| crystal | symmetry | theory | result |
|---|---|---|---|
| magnesium cadmium mercury selenide (MgCd2Hg2Se5) | I-4m2 | HISS | calculated E_gap 1.31 eV |
| Ge4S2SeTe | P4mm | v2-sregTM | hole conductivity effective mass (directional harmonic mean) 0.132 mₑ |